{"compound": "InCl3", "space_group": "C2/m", "method": "r2SCAN+rVV10", "rms displacement u_rms of In along [100] at T = 298 K [Å]": 0.126, "In rms displacement from equilibrium along b, ⟨u_b²⟩^(1/2), at 298 K [Å]": 0.128, "root-mean-square displacement of indium along the c axis at 298 K [Å]": 0.157, "rms displacement u_rms of Cl along [100] at T = 298 K [Å]": 0.150, "Cl rms displacement from equilibrium along b, ⟨u_b²⟩^(1/2), at 298 K [Å]": 0.151, "root-mean-square displacement of chlorine along the c axis at 298 K [Å]": 0.159}
{"compound": "orthorhombic SrGeOS", "space_group": "Pbcm", "method": "r2SCAN", "rms displacement u_rms of Sr along [100] at T = 298 K [Å]": 0.111, "Sr rms displacement from equilibrium along b, ⟨u_b²⟩^(1/2), at 298 K [Å]": 0.108, "root-mean-square displacement of strontium along the c axis at 298 K [Å]": 0.084, "rms displacement u_rms of Ge along [100] at T = 298 K [Å]": 0.101, "Ge rms displacement from equilibrium along b, ⟨u_b²⟩^(1/2), at 298 K [Å]": 0.101, "root-mean-square displacement of germanium along the c axis at 298 K [Å]": 0.089}
{"compound": "rhombohedral ScGaB2O6", "space_group": "R-3", "method": "r2SCAN", "root-mean-square displacement of scandium along the c axis at 298 K [Å]": 0.062, "√⟨u_⊥c²⟩ of Sc at 298 K [Å]": 0.065, "root-mean-square displacement of gallium along the c axis at 298 K [Å]": 0.063, "√⟨u_⊥c²⟩ of Ga at 298 K [Å]": 0.058, "root-mean-square displacement of boron along the c axis at 298 K [Å]": 0.072, "√⟨u_⊥c²⟩ of B at 298 K [Å]": 0.061}
{"compound": "rhombohedral Bi2AuK2Rb3", "space_group": "R-3m", "method": "r2SCAN+rVV10", "root-mean-square displacement of rubidium along the c axis at 298 K [Å]": 0.209, "√⟨u_⊥c²⟩ of Rb at 298 K [Å]": 0.185, "root-mean-square displacement of potassium along the c axis at 298 K [Å]": 0.198, "√⟨u_⊥c²⟩ of K at 298 K [Å]": 0.173, "root-mean-square displacement of gold along the c axis at 298 K [Å]": 0.150, "√⟨u_⊥c²⟩ of Au at 298 K [Å]": 0.162}
{"compound": "BaGeSiS4", "space_group": "P21/m", "method": "r2SCAN+rVV10", "rms displacement u_rms of Ba along [100] at T = 298 K [Å]": 0.113, "Ba rms displacement from equilibrium along b, ⟨u_b²⟩^(1/2), at 298 K [Å]": 0.129, "root-mean-square displacement of barium along the c axis at 298 K [Å]": 0.116, "rms displacement u_rms of Ge along [100] at T = 298 K [Å]": 0.105, "Ge rms displacement from equilibrium along b, ⟨u_b²⟩^(1/2), at 298 K [Å]": 0.129, "root-mean-square displacement of germanium along the c axis at 298 K [Å]": 0.128}
{"compound": "tetragonal In5AgSe4S4", "space_group": "P-42m", "method": "r2SCAN+rVV10", "root-mean-square displacement of silver along the c axis at 298 K [Å]": 0.187, "√⟨u_⊥c²⟩ of Ag at 298 K [Å]": 0.185, "root-mean-square displacement of indium along the c axis at 298 K [Å]": 0.129, "√⟨u_⊥c²⟩ of In at 298 K [Å]": 0.118, "root-mean-square displacement of selenium along the c axis at 298 K [Å]": 0.124, "√⟨u_⊥c²⟩ of Se at 298 K [Å]": 0.135}
{"compound": "orthorhombic MoIn2SbO8", "space_group": "Cmmm", "method": "r2SCAN+U", "rms displacement u_rms of In along [100] at T = 298 K [Å]": 0.066, "In rms displacement from equilibrium along b, ⟨u_b²⟩^(1/2), at 298 K [Å]": 0.065, "root-mean-square displacement of indium along the c axis at 298 K [Å]": 0.053, "rms displacement u_rms of Mo along [100] at T = 298 K [Å]": 0.053, "Mo rms displacement from equilibrium along b, ⟨u_b²⟩^(1/2), at 298 K [Å]": 0.063, "root-mean-square displacement of molybdenum along the c axis at 298 K [Å]": 0.054}
{"compound": "tetragonal GaAgGeSe4", "space_group": "I-4", "method": "r2SCAN+rVV10", "root-mean-square displacement of selenium along the c axis at 298 K [Å]": 0.114, "√⟨u_⊥c²⟩ of Se at 298 K [Å]": 0.112}
{"compound": "monoclinic HoO2H2Cl", "space_group": "P21/m", "method": "r2SCAN+rVV10", "rms displacement u_rms of Ho along [100] at T = 298 K [Å]": 0.075, "Ho rms displacement from equilibrium along b, ⟨u_b²⟩^(1/2), at 298 K [Å]": 0.065, "root-mean-square displacement of holmium along the c axis at 298 K [Å]": 0.089, "rms displacement u_rms of O along [100] at T = 298 K [Å]": 0.085, "O rms displacement from equilibrium along b, ⟨u_b²⟩^(1/2), at 298 K [Å]": 0.088, "root-mean-square displacement of oxygen along the c axis at 298 K [Å]": 0.089}
{"compound": "orthorhombic TlKBr4", "space_group": "Pnna", "method": "r2SCAN+rVV10", "rms displacement u_rms of Br along [100] at T = 298 K [Å]": 0.206, "Br rms displacement from equilibrium along b, ⟨u_b²⟩^(1/2), at 298 K [Å]": 0.223, "root-mean-square displacement of bromine along the c axis at 298 K [Å]": 0.218}
{"compound": "orthorhombic Sc2SeS2", "space_group": "Immm", "method": "r2SCAN", "rms displacement u_rms of S along [100] at T = 298 K [Å]": 0.086, "S rms displacement from equilibrium along b, ⟨u_b²⟩^(1/2), at 298 K [Å]": 0.073, "root-mean-square displacement of sulfur along the c axis at 298 K [Å]": 0.096}
{"compound": "Cs2Mn(SO4)2·6H2O", "space_group": "P21/c", "method": "r2SCAN+U", "rms displacement u_rms of O along [100] at T = 298 K [Å]": 0.172, "O rms displacement from equilibrium along b, ⟨u_b²⟩^(1/2), at 298 K [Å]": 0.169, "root-mean-square displacement of oxygen along the c axis at 298 K [Å]": 0.165}
{"compound": "rhombohedral ErNaO2", "space_group": "R-3m", "method": "r2SCAN", "root-mean-square displacement of sodium along the c axis at 298 K [Å]": 0.095, "√⟨u_⊥c²⟩ of Na at 298 K [Å]": 0.114, "root-mean-square displacement of erbium along the c axis at 298 K [Å]": 0.078, "√⟨u_⊥c²⟩ of Er at 298 K [Å]": 0.056, "root-mean-square displacement of oxygen along the c axis at 298 K [Å]": 0.080, "√⟨u_⊥c²⟩ of O at 298 K [Å]": 0.073}
{"compound": "C11b Al2Fe", "method": "r2SCAN", "root-mean-square displacement of iron along the c axis at 298 K [Å]": 0.070, "√⟨u_⊥c²⟩ of Fe at 298 K [Å]": 0.053, "root-mean-square displacement of aluminum along the c axis at 298 K [Å]": 0.066, "√⟨u_⊥c²⟩ of Al at 298 K [Å]": 0.069}
{"compound": "orthorhombic CaV2O9P2", "space_group": "Pnma", "method": "r2SCAN+U", "rms displacement u_rms of Ca along [100] at T = 298 K [Å]": 0.085, "Ca rms displacement from equilibrium along b, ⟨u_b²⟩^(1/2), at 298 K [Å]": 0.079, "root-mean-square displacement of calcium along the c axis at 298 K [Å]": 0.122, "rms displacement u_rms of V along [100] at T = 298 K [Å]": 0.064, "V rms displacement from equilibrium along b, ⟨u_b²⟩^(1/2), at 298 K [Å]": 0.062, "root-mean-square displacement of vanadium along the c axis at 298 K [Å]": 0.073}
{"compound": "orthorhombic PtZn2O4", "space_group": "Imma", "method": "r2SCAN", "rms displacement u_rms of O along [100] at T = 298 K [Å]": 0.077, "O rms displacement from equilibrium along b, ⟨u_b²⟩^(1/2), at 298 K [Å]": 0.069, "root-mean-square displacement of oxygen along the c axis at 298 K [Å]": 0.074}
{"compound": "monoclinic Gd2SiO5", "space_group": "C2/c", "method": "r2SCAN", "rms displacement u_rms of O along [100] at T = 298 K [Å]": 0.094, "O rms displacement from equilibrium along b, ⟨u_b²⟩^(1/2), at 298 K [Å]": 0.094, "root-mean-square displacement of oxygen along the c axis at 298 K [Å]": 0.095}
{"compound": "monoclinic LaSr2SbO6", "space_group": "P21/c", "method": "r2SCAN", "rms displacement u_rms of Sb along [100] at T = 298 K [Å]": 0.057, "Sb rms displacement from equilibrium along b, ⟨u_b²⟩^(1/2), at 298 K [Å]": 0.056, "root-mean-square displacement of antimony along the c axis at 298 K [Å]": 0.057, "rms displacement u_rms of O along [100] at T = 298 K [Å]": 0.097, "O rms displacement from equilibrium along b, ⟨u_b²⟩^(1/2), at 298 K [Å]": 0.097, "root-mean-square displacement of oxygen along the c axis at 298 K [Å]": 0.099}
{"compound": "K3Tm(PO4)2", "space_group": "P21/m", "method": "r2SCAN", "rms displacement u_rms of K along [100] at T = 298 K [Å]": 0.109, "K rms displacement from equilibrium along b, ⟨u_b²⟩^(1/2), at 298 K [Å]": 0.120, "root-mean-square displacement of potassium along the c axis at 298 K [Å]": 0.104, "rms displacement u_rms of Tm along [100] at T = 298 K [Å]": 0.080, "Tm rms displacement from equilibrium along b, ⟨u_b²⟩^(1/2), at 298 K [Å]": 0.072, "root-mean-square displacement of thulium along the c axis at 298 K [Å]": 0.075}
{"compound": "Ba2Ta2TeO10", "space_group": "Pbca", "method": "r2SCAN", "rms displacement u_rms of Ba along [100] at T = 298 K [Å]": 0.098, "Ba rms displacement from equilibrium along b, ⟨u_b²⟩^(1/2), at 298 K [Å]": 0.085, "root-mean-square displacement of barium along the c axis at 298 K [Å]": 0.100, "rms displacement u_rms of Ta along [100] at T = 298 K [Å]": 0.059, "Ta rms displacement from equilibrium along b, ⟨u_b²⟩^(1/2), at 298 K [Å]": 0.072, "root-mean-square displacement of tantalum along the c axis at 298 K [Å]": 0.064}
{"compound": "trigonal SnCaTeO6", "space_group": "P312", "method": "r2SCAN", "root-mean-square displacement of calcium along the c axis at 298 K [Å]": 0.077, "√⟨u_⊥c²⟩ of Ca at 298 K [Å]": 0.086, "root-mean-square displacement of tin along the c axis at 298 K [Å]": 0.082, "√⟨u_⊥c²⟩ of Sn at 298 K [Å]": 0.060, "root-mean-square displacement of tellurium along the c axis at 298 K [Å]": 0.073, "√⟨u_⊥c²⟩ of Te at 298 K [Å]": 0.057}
{"compound": "Sr4CaF10", "space_group": "I4/m", "method": "r2SCAN", "root-mean-square displacement of strontium along the c axis at 298 K [Å]": 0.081, "√⟨u_⊥c²⟩ of Sr at 298 K [Å]": 0.081, "root-mean-square displacement of calcium along the c axis at 298 K [Å]": 0.085, "√⟨u_⊥c²⟩ of Ca at 298 K [Å]": 0.086, "root-mean-square displacement of fluorine along the c axis at 298 K [Å]": 0.100, "√⟨u_⊥c²⟩ of F at 298 K [Å]": 0.100}
{"compound": "orthorhombic NbGd3O7", "space_group": "Pnma", "method": "r2SCAN", "rms displacement u_rms of Gd along [100] at T = 298 K [Å]": 0.068, "Gd rms displacement from equilibrium along b, ⟨u_b²⟩^(1/2), at 298 K [Å]": 0.068, "root-mean-square displacement of gadolinium along the c axis at 298 K [Å]": 0.077, "rms displacement u_rms of Nb along [100] at T = 298 K [Å]": 0.057, "Nb rms displacement from equilibrium along b, ⟨u_b²⟩^(1/2), at 298 K [Å]": 0.059, "root-mean-square displacement of niobium along the c axis at 298 K [Å]": 0.071}
{"compound": "BaMgO2", "space_group": "Cmcm", "method": "r2SCAN", "rms displacement u_rms of O along [100] at T = 298 K [Å]": 0.089, "O rms displacement from equilibrium along b, ⟨u_b²⟩^(1/2), at 298 K [Å]": 0.091, "root-mean-square displacement of oxygen along the c axis at 298 K [Å]": 0.106}
{"compound": "wulfenite (MoPbO4)", "space_group": "I41/a", "method": "r2SCAN", "root-mean-square displacement of lead along the c axis at 298 K [Å]": 0.113, "√⟨u_⊥c²⟩ of Pb at 298 K [Å]": 0.110, "root-mean-square displacement of molybdenum along the c axis at 298 K [Å]": 0.104, "√⟨u_⊥c²⟩ of Mo at 298 K [Å]": 0.087, "root-mean-square displacement of oxygen along the c axis at 298 K [Å]": 0.123, "√⟨u_⊥c²⟩ of O at 298 K [Å]": 0.119}
{"compound": "orthorhombic ZnNaF3", "space_group": "Pnma", "method": "r2SCAN", "rms displacement u_rms of Na along [100] at T = 298 K [Å]": 0.115, "Na rms displacement from equilibrium along b, ⟨u_b²⟩^(1/2), at 298 K [Å]": 0.143, "root-mean-square displacement of sodium along the c axis at 298 K [Å]": 0.123, "rms displacement u_rms of Zn along [100] at T = 298 K [Å]": 0.083, "Zn rms displacement from equilibrium along b, ⟨u_b²⟩^(1/2), at 298 K [Å]": 0.085, "root-mean-square displacement of zinc along the c axis at 298 K [Å]": 0.087}
{"compound": "hexagonal YBaSi4N7", "space_group": "P63mc", "method": "r2SCAN", "root-mean-square displacement of nitrogen along the c axis at 298 K [Å]": 0.065, "√⟨u_⊥c²⟩ of N at 298 K [Å]": 0.068}
{"compound": "LiGeTaO5", "space_group": "P21/c", "method": "r2SCAN", "rms displacement u_rms of Ta along [100] at T = 298 K [Å]": 0.061, "Ta rms displacement from equilibrium along b, ⟨u_b²⟩^(1/2), at 298 K [Å]": 0.066, "root-mean-square displacement of tantalum along the c axis at 298 K [Å]": 0.061, "rms displacement u_rms of O along [100] at T = 298 K [Å]": 0.096, "O rms displacement from equilibrium along b, ⟨u_b²⟩^(1/2), at 298 K [Å]": 0.083, "root-mean-square displacement of oxygen along the c axis at 298 K [Å]": 0.095}
{"compound": "orthorhombic BiSbTe", "space_group": "Pnma", "method": "r2SCAN+rVV10", "rms displacement u_rms of Te along [100] at T = 298 K [Å]": 0.114, "Te rms displacement from equilibrium along b, ⟨u_b²⟩^(1/2), at 298 K [Å]": 0.104, "root-mean-square displacement of tellurium along the c axis at 298 K [Å]": 0.136}
{"compound": "LaAuOS", "space_group": "Cmme", "method": "r2SCAN", "rms displacement u_rms of La along [100] at T = 298 K [Å]": 0.076, "La rms displacement from equilibrium along b, ⟨u_b²⟩^(1/2), at 298 K [Å]": 0.076, "root-mean-square displacement of lanthanum along the c axis at 298 K [Å]": 0.083, "rms displacement u_rms of Au along [100] at T = 298 K [Å]": 0.103, "Au rms displacement from equilibrium along b, ⟨u_b²⟩^(1/2), at 298 K [Å]": 0.108, "root-mean-square displacement of gold along the c axis at 298 K [Å]": 0.108}
{"compound": "tetragonal Bi2Ba4O", "space_group": "I4mm", "method": "r2SCAN+rVV10", "root-mean-square displacement of barium along the c axis at 298 K [Å]": 0.123, "√⟨u_⊥c²⟩ of Ba at 298 K [Å]": 0.119, "root-mean-square displacement of bismuth along the c axis at 298 K [Å]": 0.105, "√⟨u_⊥c²⟩ of Bi at 298 K [Å]": 0.114, "root-mean-square displacement of oxygen along the c axis at 298 K [Å]": 0.150, "√⟨u_⊥c²⟩ of O at 298 K [Å]": 0.104}
{"compound": "orthorhombic Al3Ni5", "space_group": "Cmmm", "method": "r2SCAN", "rms displacement u_rms of Ni along [100] at T = 298 K [Å]": 0.071, "Ni rms displacement from equilibrium along b, ⟨u_b²⟩^(1/2), at 298 K [Å]": 0.067, "root-mean-square displacement of nickel along the c axis at 298 K [Å]": 0.067, "rms displacement u_rms of Al along [100] at T = 298 K [Å]": 0.074, "Al rms displacement from equilibrium along b, ⟨u_b²⟩^(1/2), at 298 K [Å]": 0.069, "root-mean-square displacement of aluminum along the c axis at 298 K [Å]": 0.066}